HSE06 gives a substitutional iron impurity at the cobalt site (FeCo) in hexagonal SrCo₂Ga₉ (P6/mmm) (1-in-4 replacement) a D(E) averaged from about 0.4 eV below to about 0.4 eV above E_F of 0.178 states/eV per atom. r²SCAN gives tetragonal BaCa₆Mg₂ (P4/mmm) a D(E) averaged from about 0.4 eV below to about 0.4 eV above E_F of 1.096 states/eV per atom. GGA-PBEsol gives a neutral tin vacancy defect (VSn) (site 1 of 2) in orthorhombic ordered Sn₀.₂Ge₀.₄Si₀.₄ (Imm2) (supercell of 30 atoms) a D(E) averaged from about 0.4 eV below to about 0.4 eV above E_F of 0.208 states/eV per atom. r²SCAN+rVV10 gives neutral copper on the molybdenum site (CuMo) (next to 9 Al and 3 Cu) in trigonal Mo₂CuAl₉ (P312) (supercell of 36 atoms) a D(E) averaged from about 0.4 eV below to about 0.4 eV above E_F of 0.318 states/eV per atom.